Computed values

Calculations on the reaction SiMe3(NMe2) → SiMe3* + NMe2* (dissociative adsorption) on bare GaAs film surface, (110) orientation (surface cell area 1.35 nm²) with ωB97M-V//r²SCAN+rVV10 (remark: not checked against measurements) yield an E_ads of the unreacted molecule (negative = bound) of -1.19 eV and an energy change on going from the separated reactants to the product of -0.64 eV. Calculations on an O atom (bonded to 3 In; 3.01 Å from the defect) at an O vacancy (charge +2; the missing O was bonded to 3 In; nearest metals In at 2.5 Å, In at 2.7 Å, In at 2.8 Å, In at 2.9 Å and In at 3.6 Å) in amorphous In2O3 with HSE06 on r²SCAN geometries (remark: such values missed their lab check; a learned potential made the glass) yield a C_Q(¹⁷O) of 5.54 MHz. Calculations on the H-transfer step from adsorbed CH3NC(CH3)NC to the Rh(111) surface, CH3NC(CH3)NC* → CH2NC(CH3)NC* + H* with RPBE//rev-vdW-DF2 yield an Ea from the adsorbed reactant of 0.69 eV. With LAK on r²SCAN geometries, we obtain for an O atom (bonded to 4 Zn; 3.00 Å from the defect) at interstitial H (charge -1; as a hydroxyl; nearest metals Zn at 2.4 Å, Zn at 2.4 Å, Zn at 2.5 Å, In at 2.8 Å and In at 2.9 Å) in amorphous In-Ga-Zn oxide (In:Ga:Zn = 3:1:2) (remark: such values missed their lab check; a learned potential made the glass; metals trap two of the electrons, and in HSE06 such forms are almost never as stable as charge +1) a C_Q(¹⁷O) of -1.41 MHz. Calculations on the WO2Cl2···CH3OH reactant complex on the gas-phase addition pathway to WO(CH3O)(OH)Cl2 (multiplicity: singlet) with PW6B95-D3(BJ)//ωB97X-D3(BJ) (remark: not checked against measurements) yield a ΔH(298 K) relative to separated reactants of -48.3 kJ/mol. Calculations on the gas-phase reaction Al(CH3CH(CH3)O)Cl2 → Al(CH3CH(CH3)O)Cl + Cl with PBE0-D3(BJ) (remark: not checked against measurements) yield a ΔH_rxn at 298 K of 476.2 kJ/mol and an entropy of reaction at 298 K and 1 bar of 137 J/(mol K). Calculations on cyclic C(CCH3)CCHCHCH adsorbed on Si-terminated NiSi2(111) with rev-vdW-DF2 yield a minimum adsorbate–surface C–Si distance of 1.85 Å, a minimum adsorbate–surface C–Ni distance of 2.05 Å and a length of the longest C-C bond within the adsorbed species of 1.51 Å. Calculations on an S atom (in C12H15HfS; bonded to H and Hf; accepting 2 H bonds from O) of the adsorbed product of the step O-Hf(MeCp)2(OMe)* + H2S → O-Hf(MeCp)2(SH)* + MeOH (earlier: Hf(MeCp)2Me(OMe) binds at O-H and loses Me as CH4) on α-cristobalite SiO2(101) with 4.9 Q³ silanols/nm² (adsorbate coverage of 0.61 per nm²) with HSE06 ΔSCF on r²SCAN+rVV10 geometries (remark: its lab check passed, but had no case like this; the product may have lower forms) yield a S 2p3/2 core-electron binding energy (CEBE) from the adsorbate-free substrate's vacuum level on a scale anchored to one measured line of 167.88 eV. With scalar-relativistic ωB97M-V, we obtain for an isolated neutral V–Kr atom pair (lowest unrestricted SCF solution located) (remark: unlike r2SCAN's) a net number of unpaired spins at a separation of 1.4 Å of 3, a net number of unpaired spins at a separation of 1.5 Å of 3, a net number of unpaired spins at a separation of 1.6 Å of 3, a net number of unpaired spins at a separation of 1.8 Å of 3, a net number of unpaired spins at a separation of 2 Å of 3 and a net number of unpaired spins at a separation of 2.2 Å of 3. With B2GP-PLYP-D3(BJ)//ωB97X-D3(BJ), we obtain for the gas-phase dissociative ionization e⁻ + Si(NMe2)3(NEtMe) → Si(NMe2)2(NEtMe)⁺ + NMe2 + 2 e⁻ (remark: not checked against measurements) a thermochemical reaction threshold ΔE(0 K) of 8.98 eV. With HSE06 on r²SCAN geometries, we obtain for Be-substituted GaN (P63mc, Ga-site dopant fraction 2.08%, dopant density 9.2×10²⁰ cm⁻³) (non-SOC calculation, ordered array of neutral impurities, host at its undoped r2SCAN lattice constants) (remark: not checked against measurements) a ΔEV on doping (host-core aligned) of 0.117 eV, a fraction of spectral weight preserved at the valence band edge of 97 %, an atom-projected weight of Be at the valence band edge EV of 0.4 %, an energy shift of the bottom of the conduction band on doping, with the cores of the host atoms lined up of 0.064 eV, a CBM spectral weight of 100 % and a beryllium character of the conduction band edge of 0.3 %. With r²SCAN, we obtain for W(Ta) in B-Ta2O5 (remark: the spin is unsure) an on-site magnetic moment of W in the -1 charge state, integrated over the PAW sphere of 1.28 μ_B, an on-site magnetic moment of W in the -2 charge state, integrated over the PAW sphere of 1.89 μ_B and an on-site magnetic moment of W in the -3 charge state, integrated over the PAW sphere of 1.29 μ_B. Calculations on H(N) in BN (#216) with DD-RSH-CAM yield an ε(+/2+) − Ev of 3.66 eV, an Ec − ε(+/2+) of 2.89 eV, an ε(0/+) − Ev of 3.95 eV, a donor ionization energy (0/+) of 2.60 eV, an ε(2−/0) − Ev of 4.44 eV and an Ec − ε(2−/0) of 2.10 eV. Calculations on the reaction [C5H7O2]* + Hf(NMe2)4 → NMe2* + [C5H7O2]Hf(NMe2)3* (Hf(NMe2)4 = tetrakis(dimethylamido)hafnium) at a full inhibitor layer of acetylacetone (enol) (bound by Hacac → C5H7O2* + ½ H2; 3.3 per nm²), less one molecule per cell, on Mo(110) (clean surface) (surface cell area 1.54 nm², p = 10 Pa) with transition-state theory on r²SCAN+rVV10 (remark: not checked against measurements; the reference layer relaxed to a lower form; with estimated vibrations) yield a log10 of the prefactor of the reaction from the adsorbed state in s⁻¹ at 250 °C of 9.1 and a log10 of the surface reaction rate constant relative to the adsorbed state, k in s⁻¹, T = 250 °C of 0.9. With r²SCAN+rVV10, we obtain for a surface Hf atom (bonded to 6 O and Cl; 2.9 Å below the surface's top heavy atom; one of 3 alike) of chlorinated monoclinic HfO2(-111), with 2.3 terminal Cl and 6.9 bridging Cl per nm² a shortest Hf–O bond length of 2.04 Å, a longest Hf–O bond length of 2.21 Å and a Hf-Cl bond distance of 2.57 Å. With r²SCAN molecular dynamics, we obtain for a recoiling Si atom in Si (Fd-3m) (bonded to 4 Si, 144-atom cell at 0 K, kicked about 3° off [210], 38° from pointing at a bonded neighbour, on a line that passes 1.4 Å from the Si atom 3.6 Å ahead, one trajectory after a recoil of 17.2 eV) a potential energy relative to the perfect crystal at 4.18 fs of 1.42 eV, a potential energy relative to the perfect crystal at 5.26 fs of 2.19 eV, a potential energy relative to the perfect crystal at 7.51 fs of 4.00 eV, a potential energy relative to the perfect crystal at 11.25 fs of 5.87 eV, a potential energy relative to the perfect crystal at 16.88 fs of 5.48 eV and a potential energy relative to the perfect crystal at 24.44 fs of 6.96 eV. Calculations on Cl atom elimination from RuHCl3 upon gas-phase electron capture to leave the RuHCl2⁻ anion with ωB97M-V//ωB97X-D3(BJ) (remark: not checked against measurements; a ground state's spin is unsure) yield a thermochemical reaction threshold ΔE(0 K) of -0.33 eV. Calculations on the gas-phase dissociative ionization e⁻ + FeS2 → FeS + S⁺ + 2 e⁻ with CCSD(T)//ωB97X-D3(BJ) (remark: not checked against measurements; a ground state's spin is unsure) yield a thermochemical reaction threshold ΔE(0 K) of 13.01 eV. With optB86b-vdW, we obtain for antiparallel bilayer HfSe2 with AbC AcB stacking (under -2% biaxial strain, stacking listed bottom to top, anions in uppercase) (remark: not checked against measurements; rough, as the gap is nearly or fully closed) a ΔV (top vacuum − bottom vacuum) of 92.6 mV, a frequency of the shearing vibration between rigid layers of 11.7 cm-1, an ω_LBM (rigid layers) of 27.2 cm-1 and an average electrostatic potential at the top-layer atoms relative to the bottom-layer atoms of 79.5 mV. With HSE, we obtain for Ca2Pd3Sb4 (#139) (DFT-r2SCAN optimised crystal structure) a Sharvin conductance per unit area through the (001) plane of 0.114 ×10¹⁵ S/m², a Sharvin conductance per unit area through the (100) plane of 0.430 ×10¹⁵ S/m², a Sharvin conductance per unit area through the (110) plane of 0.468 ×10¹⁵ S/m², a Sharvin conductance per unit area through the (101) plane of 0.429 ×10¹⁵ S/m² and a Sharvin conductance per unit area through the (111) plane of 0.467 ×10¹⁵ S/m². With PBE0-D3(BJ)/SMD//B3LYP-D4, we obtain for the aqueous cleavage of the Si-N bond of Si(NHSiH3)(OH)2-NHSiH3 (a cluster model of silicon nitride) by HF with H3O⁺ (3 further explicit waters, etchant at 1 mol/L, its parts already together, associative path) (remark: this method missed its lab check) a free energy of the pre-reaction complex with respect to the isolated reactants at 25 °C of 2.0 kJ/mol, a ΔG_TS1 relative to the sum of the isolated reactants (Si–F bond making, T = 25 °C) of 32.5 kJ/mol, a ΔG for forming the first intermediate, an adduct, from the separate reactants at 25 °C of -14.7 kJ/mol, a Gibbs free energy of the second transition state (H transfer) relative to the separated reactants at 25 °C of -0.5 kJ/mol, a G_rel of intermediate 2 (adduct, 25 °C, reference: reactants at infinite separation) of -37.2 kJ/mol and a G(product complex) − G(separated reactants) at 25 °C of -65.8 kJ/mol. With transition-state theory on r²SCAN+rVV10, we obtain for the reaction HfCp(NMe2)3 → C11H22HfN3* + H* (by C-H scission; HfCp(NMe2)3 = (cyclopentadienyl)tris(dimethylamido)hafnium) at a full inhibitor layer of hexafluoroacetylacetone (enol) (bound by Hhfac → C5HO2F6* + ½ H2; 2.5 per nm²), less one molecule per cell, on Ru(0001) (clean surface) (surface cell area 1.57 nm², p = 10 Pa) (remark: not checked against measurements; a product has no bond to the surface, and might desorb; assumes that the H is carried off; with estimated vibrations) a log10 of net reaction events per site per second at 150 °C, disregarding competing reactions of 1.5, a log10 of net reaction events per site per second at 250 °C, disregarding competing reactions of 3.6 and a log10 of net reaction events per site per second at 350 °C, disregarding competing reactions of 4.0. With optB88-vdW//rev-vdW-DF2, we obtain for Al(CH3)3* dissociation to Al(CH3)2* and CH3* on the Al-terminated θ-CuAl2(001) surface at an acac precoverage of 2.2 nm⁻² (1.83 nm² cell, acac: acetylacetonate) (remark: the same calculation in rev-vdW-DF2 missed its lab check on clean surfaces' barriers; the layer has a lower arrangement that the search missed; the layer rearranges into a higher form than its reference, and a lower one may exist; the barrier may be too low, as DFT didn't follow the whole path; getting through the layer probably has a higher barrier; it binds differently on the clean surface; the clean surface's cell may differ in width) a transition-state destabilization relative to the clean surface, both energies referenced to the gas (positive = less stable) of 1.28 eV. With r²SCAN+rVV10, we obtain for a wurtzite-phase Al0.67Sc0.33N (0001) layer between two grounded Ir-terminated IrAl (001) contacts (8 cation planes thick, ordered alloy with zigzag chains of the rarer cation, CsCl-type IrAl strained to fit the film, abrupt single-domain model, planes counted from the interface that the polarization points away from) (remark: not checked against measurements; the electrode is strained by up to 5.7%) a DOS(EF) of cation plane 7 of 0.015 per eV per cation and a DOS(EF) of cation plane 8 of 0.048 per eV per cation. With PW6B95-D3(BJ)//ωB97X-D3(BJ), we obtain for the gas-phase ligand exchange RhCl(CO)2 + AlH(CH3)2 → RhH(CO)2 + Al(CH3)2Cl (remark: not checked against measurements) a 298 K enthalpy of the transition structure for elementary step 2 of 2 on the singlet PES relative to infinitely separated reactants of -197.5 kJ/mol. With PBEsol + Boltzmann transport with a constant mean free path, we obtain for HfBi2 (#58) (r²SCAN geometry, c < a < b setting) (remark: the same calculation in r2SCAN missed its lab check; without dispersion, so weakly bound layers or chains may lie too far apart; the mean Hall coefficient's sign depends on the scattering that is assumed; so anisotropic that a polycrystal's value can lie far from the mean) a low-field Hall coefficient R0 for H ∥ a at T = 295 K of 25.0 ×10⁻¹⁰ m³/C, an ordinary RH at 295 K (H ∥ b, low-field limit, negative if electron-like) of 6.87 ×10⁻¹⁰ m³/C, an ordinary weak-field Hall coefficient at 295 K with the field along the c axis (negative for electron-like carriers) of -0.382 ×10⁻¹⁰ m³/C and an ordinary Hall coefficient R0 in the weak-field limit at 295 K, averaged over directions (negative for electron-like carriers) of 10.5 ×10⁻¹⁰ m³/C. Calculations on the reaction N-H* + SiMe2Cl2 → N-SiMe2Cl* + HCl (SiMe2Cl2 = dichlorodimethylsilane) on amorphous Si3N4 with 4.3×10¹⁴ cm⁻² NH2 and 4.3×10¹⁴ cm⁻² NH (surface cell area 1.16 nm², p = 10 Pa) with transition-state theory on r²SCAN+rVV10 (remark: not checked against measurements; its edge-sharing tetrahedra may be unusually reactive; one patch of a glass that a learned potential made; other bonds change too; the adsorbed by-product has given its proton to another atom; the slab has a lower form) yield an Ea for desorption of the gaseous product (Arrhenius, 250 °C) of 0.91 eV, a log10 of the attempt frequency for desorption of the volatile product in s⁻¹ at 250 °C of 15.9 and a log10 of the rate coefficient for desorption of the gaseous product in s⁻¹ at 250 °C of 7.2. With LAK on r²SCAN geometries, we obtain for an O atom (neighbours Ga at 1.85 Å (which has 4 O), Ga at 1.87 Å (5 O), Ga at 2.20 Å (5 O); 2.36 Å from the defect) at interstitial H (charge 0; as H on metal; nearest metals Zn at 2.0 Å, Ga at 2.1 Å, Ga at 2.6 Å, Ga at 2.9 Å and Ga at 3.2 Å) in amorphous mixed oxide of indium, gallium and zinc in the atomic proportions 1:4:1 (remark: a learned potential made the glass; this form is never the stable one in HSE06) a s contribution to the local spin moment in the PAW sphere of 0.003 electrons and a p-electron spin moment of the atom within its PAW sphere of 0.055 electrons. With one-shot HSE06 on r²SCAN+rVV10 orbitals and geometries, we obtain for an unsupported 6-cation-layer (100) slab cleaved from ferroelectric o-ZrO2 (Pca21) (polar axis c, 1×2 cell, bare, doped with 1 Si for Zr per 51 Å² cell, dopants in the outermost cation layer) (remark: not checked against measurements; the k-mesh can miss a band edge) an IE (dopant-side face) of 8.88 eV, an ionisation energy of the far face of 8.00 eV, an electron affinity (E_vac − EC), near-dopant face of 3.99 eV, an electron affinity Eea of the film face away from the dopants of 3.12 eV and a calculated energy band gap (counting any surface states) of 4.88 eV. With rev-vdW-DF2, we obtain for SiFN(CH3)2 adsorbed on Si-terminated t-WSi2(112) a minimum adsorbate–surface N–Si distance of 1.97 Å, a d_min(Si_ads-Si_surf) of 2.30 Å, a minimum adsorbate–surface Si–W distance of 2.44 Å, an intramolecular C–N bond length of the adsorbed species of 1.49 Å, an intramolecular N–Si bond length of the adsorbed species of 1.87 Å and an intramolecular Si–F bond length of the adsorbed species of 1.62 Å. With HSE06 on r²SCAN geometries, we obtain for an O atom (bonded to 2 Ga and 2 Zn; to 2 Ga and 1 Zn without the defect; 3.73 Å from the defect) at interstitial H (charge +1; as a hydroxyl; nearest metals Zn at 2.5 Å, Zn at 2.5 Å, Zn at 2.5 Å, Zn at 2.9 Å and Ga at 2.9 Å) in amorphous ternary oxide containing gallium and zinc in a mole ratio of 1 to 2 (remark: such values missed their lab check; a learned potential made the glass; the sign means little, as η is near 1) a C_Q(¹⁷O) of -1.75 MHz. With ωB97M-V/C-PCM//B3LYP-D4, we obtain for HF-mediated Si–O bond hydrolysis in Si(OH)2F–OSiH3 (SiO2 cluster model) in water (microsolvated by 3 extra waters, 1 mol/L etchant, associative route) (remark: this method missed its lab check) a free energy of the pre-reaction complex with respect to the isolated reactants at 25 °C of 23.1 kJ/mol, a first transition-state free energy with respect to infinitely separated reactants (silicon–oxygen bond formation and hydrogen transfer, 25 °C) of 79.2 kJ/mol, a ΔG for forming the first intermediate, an adduct, from the separate reactants at 25 °C of 70.6 kJ/mol, a G_rel of intermediate 2 (adduct, 25 °C, reference: reactants at infinite separation) of 62.4 kJ/mol, a free energy of the third transition state (Si-O bond breaking) with respect to the isolated reactants at 25 °C of 61.9 kJ/mol and a G(product complex) − G(separated reactants) at 25 °C of 39.1 kJ/mol.